When hexagonal ordered MnSb0.75As0.25 [P-6m2, #187] is calculated with PW91, the density of states N(E) averaged over approximately E_F ± 0.4 eV is 0.679 states/eV per atom, the spin polarization P close to the Fermi level is -15.74 % and the maximum local spin moment is 3.154 μ_B. When Si replacing N (site 1 of 3) in monoclinic Al4N3P [Pm, #6] (1 in every 12, with +1.5% equibiaxial strain parallel to (001) in the ordered crystal's frame) is calculated with MACE-MPA-0 (machine-learned potential), the substitution energy E_sub is 4.59 eV. We ran GGA-PBEsol on the (11-20) surface of ferroelectric LiTaO3 [R3c] (10.3 Å film) and found that its average nearest-neighbor distance is 1.896 Å, its film thickness (nucleus to nucleus) is 9.675 Å and its shortest interatomic distance is 1.794 Å. We ran r²SCAN on the (10-10) face of hexagonal KMgSb [P63mc, #186] (thickness t = 4.2 Å) (remark: doubtful: it includes the strain energy of another functional's geometry) and found that its surface energy per unit area is 0.42 J m⁻². We ran r²SCAN on the (0001) face of hexagonal ThCd3 [P63/mmc, #194] (thickness t = 4.9 Å) and found that its vacuum work function is 3.91 eV. We ran r²SCAN on the (10-10) surface of wurtzite InP [P63mc] (10.8 Å film) and found that its conduction band minimum below the vacuum level is 3.99 eV. Experiment gives InP (zincblende, F-43m) an electron affinity of 4.37 eV. We ran GGA-PBEsol on the (100) surface of HfTiGe2Si2 [C2] (4.4 Å film) and found that its surface energy per unit area is 1.54 J m⁻². We ran MACE-MPA-0 (machine-learned potential) on monoclinic WGeSi [Cm, #8] and found that its K_0 is 230 GPa. We ran HSE06 on the (11-20) face of rhombohedral ordered In0.5Al0.5P0.5As0.5 [R3m, #160] (thickness t = 6.2 Å) and found that its theoretical minimum direct energy gap is 1.120 eV. We ran PBE+D3(BJ) on Br replacing S (site 3 of 3) in triclinic ordered SnS0.75Se1.25 [P1, #1] (1/6 substitution) and found that its lattice parameter along the a axis is 3.809 Å, its lattice parameter b is 6.557 Å, its lattice parameter c is 12.56 Å, its doped-site bond distance d_avg, averaged over the 3 nearest neighbours is 2.894 Å and its lattice volume change on a per-atom basis is 2.473 %. We ran GGA-PBEsol on a 2D slab of HfSe2 and found that its ionization potential is 5.46 eV. We ran GGA-PBEsol on orthorhombic Ta5Si3 [Fmmm, #69] and found that its density of states N(E) averaged over approximately E_F ± 0.4 eV is 0.350 states/eV per atom.